Computed values

With rev-vdW-DF2, we obtain for Os2LaB2 (space group Fddd) an electronic density of states near the Fermi level (within about 0.4 eV) of 0.458 states/eV per atom.
With HSE06, we obtain for Ga4Cu3La2Ge (space group P-4m2) an electronic density of states near the Fermi level (within about 0.4 eV) of 0.316 states/eV per atom.
With BEEF-vdW, we obtain for a neutral Co vacancy (next to 4 Al and 4 Hf) in HfCo3Al2 (space group P-3m1) (36-atom cell) an electronic density of states near the Fermi level (within about 0.4 eV) of 0.529 states/eV per atom, a spin polarization around the Fermi energy of 20.52 %, a total magnetization of the cell of 3.534 μB and a maximum spin magnetic moment on a single atom of 0.601 μB.
With PBEsol, we obtain for a neutral Ga-on-Zn antisite in Ti2ZnGa (space group P4/mmm) (32-atom cell) an electronic density of states near the Fermi level (within about 0.4 eV) of 0.840 states/eV per atom.
Calculations on substitutional cadmium on the tantalum site (CdTa) in θ-TaN (1/18 substitution) with r²SCAN yield an electronic density of states near the Fermi level (within about 0.4 eV) of 0.179 states/eV per atom.
Calculations on substitutional carbon on the nitrogen site (CN) (site 1 of 8) in Cr3W5N8 (space group P3m1) (C doping level: 4.17%) with PBEsol yield an electronic density of states near the Fermi level (within about 0.4 eV) of 0.526 states/eV per atom, a spin polarization around the Fermi energy of 19.13 %, a total magnetization of the cell of 15.95 μB and a maximum spin magnetic moment on a single atom of 1.520 μB.
With MVS, we obtain for SnTi2 (space group P63/mmc) (remark: doubtful: the cells may be in different spin or electronic states, so their differences needn't come from the stated change) an electronic density of states near the Fermi level (within about 0.4 eV) of 0.667 states/eV per atom.
With PBEsol, we obtain for FeRu5Sc6 (space group C2/m) an electronic density of states near the Fermi level (within about 0.4 eV) of 0.943 states/eV per atom, a spin polarization around the Fermi energy of -31.03 % and a maximum spin magnetic moment on a single atom of 1.907 μB.
With PBEsol, we obtain for a neutral Cu vacancy (next to 10 Au and 2 Cu) in Au13Cu3 (space group Amm2) (32-atom cell) an electronic density of states near the Fermi level (within about 0.4 eV) of 0.289 states/eV per atom.
With PBEsol, we obtain for Cl substituting for S in AgCu2TiS4 (space group I-42m) (1 in 16) an electronic density of states near the Fermi level (within about 0.4 eV) of 0.564 states/eV per atom.
Calculations on a neutral vacant yttrium site (VY) in CuY2Mg3 (space group R-3m) (simulation box of 24 atoms) with LDA+SOC yield an electronic density of states near the Fermi level (within about 0.4 eV) of 0.966 states/eV per atom.
Calculations on Se substituting for Te (next to 3 Ag and 1 Te) in Ag2Te2S (space group P-1) (1 in 12) with PBEsol yield an electronic density of states near the Fermi level (within about 0.4 eV) of 0.383 states/eV per atom.
Calculations on substitutional zirconium on the niobium site (ZrNb) (site 2 of 3) in CrNb5 (space group Cmmm) (Zr doping level: 5%) with SCAN+rVV10 yield an electronic density of states near the Fermi level (within about 0.4 eV) of 1.220 states/eV per atom.
Calculations on substitutional palladium on the rhodium site (PdRh) (4-fold site) in Rh6YSi4 (space group P-6m2) (1/18 substitution) with PBEsol yield an electronic density of states near the Fermi level (within about 0.4 eV) of 0.365 states/eV per atom.
With r²SCAN, we obtain for substitutional ruthenium on the rhodium site (RuRh) in Ga3Rh2Sr2 (space group C2/m) (1/8 substitution) (remark: doubtful: the cells may differ in a second way, such as a distortion that only some of them made, so their differences needn't come from the stated change) an electronic density of states near the Fermi level (within about 0.4 eV) of 0.410 states/eV per atom.
Calculations on neutral scandium on the yttrium site (ScY) (site 3 of 4) in ScY4Se7 (space group Cm) (simulation box of 36 atoms) with HSE06 yield an electronic density of states near the Fermi level (within about 0.4 eV) of 0.157 states/eV per atom.